With rev-vdW-DF2, we obtain for the reaction Co(acac)2* → Co(CH3C(O)CHC(CH2)O)(acac)* + H* on Co/Si-terminated CoSi(100) precovered with 5.1 CH3 per nm² (1.56 nm² cell, acac: acetylacetonate) (remark: this method missed its lab check on clean surfaces' barriers) an activation barrier relative to the adsorbed reactant of 0.95 eV.
Calculations on the reaction SiH4* → SiH3* + H* on Ni/Si-terminated NiSi(111) with 1.9 dmap (1-dimethylamino-2-propoxide) per nm² preadsorbed (1.54 nm² cell, dmap: 1-dimethylamino-2-propoxide) with r2SCAN+rVV10//rev-vdW-DF2 (remark: the same calculation in rev-vdW-DF2 missed its lab check on clean surfaces' barriers; an adsorbed state may be short-lived; the layer has a lower arrangement that the search missed) yield an activation barrier relative to the adsorbed reactant of 0.41 eV.
With r2SCAN+rVV10//rev-vdW-DF2, we obtain for TiI4(a) → TiI3(a) + I(a) on Al-terminated Al3Ti(110) predosed to a coverage of 17.9 Ti atoms/nm² (lateral cell area: 1.4 nm²) (remark: the same calculation in rev-vdW-DF2 missed its lab check on clean surfaces' barriers; may include the slab's own magnetism; the program warned about an electronic state; it may split as it lands; the top lies below the separated reactants or products) an activation barrier relative to the adsorbed reactant of -0.03 eV.
Calculations on the surface reaction CH4(ads) → CH3(ads) + H(ads) on Al/Co-terminated CoAl(110) initially covered with AlCl at 4.4 per nm² (lateral cell area: 0.91 nm²) with optB88-vdW//rev-vdW-DF2 (remark: the same calculation in rev-vdW-DF2 missed its lab check on clean surfaces' barriers; the program warned about an electronic state) yield an activation barrier relative to the adsorbed reactant of 0.73 eV.
Calculations on the reaction CH3CH* → CH3* + CH* on Al/Ru-terminated RuAl(110) with rev-vdW-DF2 (remark: this method missed its lab check) yield an activation barrier relative to the adsorbed reactant of 0.99 eV.
With r2SCAN+rVV10//rev-vdW-DF2, we obtain for the surface reaction CH4(ads) → CH3(ads) + H(ads) on ScSi(010) with mixed Sc/Si termination (c < a < b) (remark: the same calculation in rev-vdW-DF2 missed its lab check) an activation barrier relative to the adsorbed reactant of 1.28 eV and an ETS relative to the gas-phase reactant of 0.98 eV.
Calculations on the RhO(cod)* → Rh(cod)* + O* step on the (100) facet of Rh (cod: 1,5-cyclooctadiene) with RPBE//rev-vdW-DF2 (remark: the saddle has no imaginary mode on a rigid slab) yield an activation barrier relative to the adsorbed reactant of 0.12 eV.
Calculations on the reaction Ti(CH3)2Cp2* → Ti(CH3)2(Cp)* + (Cp)* on Si-terminated C54-TiSi2(111) precovered with 8.8 Si per nm² (1.82 nm² cell) with r2SCAN+rVV10//rev-vdW-DF2 (remark: the same calculation in rev-vdW-DF2 missed its lab check on clean surfaces' barriers; a pose with a barely broken bond is lower; an adsorbed state may be short-lived; the search may have missed a lower arrangement of the layer) yield an activation barrier relative to the adsorbed reactant of 1.26 eV.
With optB88-vdW//rev-vdW-DF2, we obtain for F loss from SiFI2* to give SiI2* and F* on the Si-terminated (210) facet of HfSi (axis convention b < c < a) (remark: the same calculation in rev-vdW-DF2 missed its lab check) an activation barrier relative to the adsorbed reactant of 0.66 eV.
With r2SCAN+rVV10//rev-vdW-DF2, we obtain for the reaction TiCpCl* → TiCl* + (Cp)* on Si/Ti-terminated Ti5Si3(0001) (remark: the same calculation in rev-vdW-DF2 missed its lab check; run without spin, with rev-vdW-DF2's change with spin added; the program warned about an electronic state; the saddle has no imaginary mode on a rigid slab) an activation barrier relative to the adsorbed reactant of 0.83 eV.
With RPBE//rev-vdW-DF2, we obtain for the reaction Ni(acac)2* → Ni(acac)* + acac* on Al/Ni-terminated NiAl(110) precovered with 1.2 acac per nm² (1.64 nm² cell, acac: acetylacetonate) (remark: the barrier may be far too high, as the path may not begin at the reactant's lowest pose; the path may rise further; only an estimate, as no saddle converged; the reactant is unbound in this method, so this means little; the top lies below the separated reactants or products) an activation barrier relative to the adsorbed reactant of -0.44 eV.
With optB88-vdW//rev-vdW-DF2, we obtain for the reaction SiHCl3* → SiCl3* + H* on Si-terminated NbSi2(10-12) precovered with 3.9 N(CH3)2 per nm² (1.53 nm² cell) (remark: the same calculation in rev-vdW-DF2 missed its lab check on clean surfaces' barriers; the surface itself rearranges; the barrier may be too low, as DFT didn't follow the whole path) an activation barrier relative to the adsorbed reactant of 0.88 eV and an ETS relative to the gas-phase reactant of 0.33 eV.
With optB88-vdW//rev-vdW-DF2, we obtain for the surface reaction CH3CH2CH2_ads → CH3CHCH2_ads + H_ads on single-crystal Pt(111) (remark: the same calculation in rev-vdW-DF2 missed its lab check) an activation barrier relative to the adsorbed reactant of 0.68 eV.
Calculations on MoO2I2* → MoO2I* + I* on Mo(110) already carrying 10.7 × 10¹⁴ NH/cm² (lateral cell area: 1.12 nm²) with r2SCAN+rVV10//rev-vdW-DF2 (remark: the same calculation in rev-vdW-DF2 missed its lab check on clean surfaces' barriers; the layer rearranges into a higher form than its reference, and a lower one may exist) yield an activation barrier relative to the adsorbed reactant of 1.22 eV, an ETS relative to the gas-phase reactant of -2.29 eV and a TS energy shift, covered minus clean surface, gas-referenced of 4.33 eV.
Calculations on the reaction MoH2Cp2* → MoH2(cyclo[CCHCHCHCH])(Cp)* + H* on Si-terminated tetragonal MoSi2(112) precovered with 3.0 (Cp) per nm² (1.65 nm² cell) with RPBE//rev-vdW-DF2 (remark: the search may have missed a lower arrangement of the layer; the reactant is unbound in this method, so this means little) yield an activation barrier relative to the adsorbed reactant of 1.60 eV.
Calculations on HN(CH3)2* → N(CH3)2* + H* on the Al-terminated Ni2Al3(10-11) surface with r2SCAN+rVV10//rev-vdW-DF2 (remark: the same calculation in rev-vdW-DF2 missed its lab check) yield an activation barrier relative to the adsorbed reactant of 0.91 eV and an ETS relative to the gas-phase reactant of -0.52 eV.
With RPBE//rev-vdW-DF2, we obtain for the reaction Ru(C6H6)(tmm)* → Ru(tmm)* + C6H6* on Ru(0001) precovered with 10.1 H per nm² (1.59 nm² cell, tmm: trimethylenemethane) (remark: the search may have missed a lower arrangement of the layer; DFT didn't follow the whole path; the reactant is unbound in this method, so this means little) an activation barrier relative to the adsorbed reactant of 0.86 eV.
With RPBE//rev-vdW-DF2, we obtain for the reaction Si3H8* → SiH3SiH2* + SiH3* on Si-terminated CoSi2(111) precovered with 3.4 acac per nm² (1.49 nm² cell, acac: acetylacetonate) (remark: the layer has a lower arrangement that the search missed; the barrier may be too low, as DFT didn't follow the whole path; the reactant is unbound in this method, so this means little) an activation barrier relative to the adsorbed reactant of 2.18 eV.
With optB88-vdW//rev-vdW-DF2, we obtain for the reaction Hf(NH3)(Cp)* → Hf(Cp)* + NH3* on Hf/N-terminated HfN(100) (remark: the same calculation in rev-vdW-DF2 missed its lab check; only an estimate, as no saddle converged) an activation barrier relative to the adsorbed reactant of 0.38 eV.
Calculations on CH3C(CH2)CH3* → CH3C(CH2)CH2* + H*, Al/Cu-terminated θ-CuAl2(101) with rev-vdW-DF2 (remark: this method missed its lab check) yield an activation barrier relative to the adsorbed reactant of 0.62 eV and an ETS relative to the gas-phase reactant of 0.16 eV.
With r2SCAN+rVV10//rev-vdW-DF2, we obtain for scission of a ring bond in cyclo[C(O)CCHCHCCCH2CH2]*, yielding CHCHCC(O)CH2CH2CC*, on Ir(100) (remark: the same calculation in rev-vdW-DF2 missed its lab check) an activation barrier relative to the adsorbed reactant of 0.95 eV.
With rev-vdW-DF2, we obtain for Si3H8* → SiH3SiHSiH3* + H* on the Si-terminated TaSi2(10-12) surface with 3.9 N(CH3)2/nm² preadsorbed (lateral cell area: 1.53 nm²) (remark: this method missed its lab check on clean surfaces' barriers; an adsorbed state may be short-lived; it may split as it lands; the saddle has no imaginary mode on a rigid slab; the layer rearranges into a higher form than its reference, and a lower one may exist; the saddle is mainly another motion than the bond's breaking) an activation barrier relative to the adsorbed reactant of 0.78 eV.
With RPBE//rev-vdW-DF2, we obtain for SiFI3* → SiFI2* + I* on Si-terminated ZrSi2(021) (c < a < b) (remark: the saddle is mainly another motion than the bond's breaking; the reactant is unbound in this method, so this means little) an activation barrier relative to the adsorbed reactant of 0.14 eV.
With RPBE//rev-vdW-DF2, we obtain for the reaction N2* → 2 N* on Al-terminated D023-ZrAl3(110) an activation barrier relative to the adsorbed reactant of 0.32 eV and an ETS relative to the gas-phase reactant of 0.39 eV.
Calculations on the reaction Ru(CO)4* → Ru(CO)3* + CO* on Ru/Si-terminated CsCl-type RuSi(110) precovered with 4.1 CO per nm² (lateral cell area: 0.97 nm²) with optB88-vdW//rev-vdW-DF2 (remark: the same calculation in rev-vdW-DF2 missed its lab check on clean surfaces' barriers; it may split as it lands; the barrier may be too high, as the path starts above the reactants' lowest state; the saddle has no imaginary mode on a rigid slab) yield an activation barrier relative to the adsorbed reactant of 0.28 eV.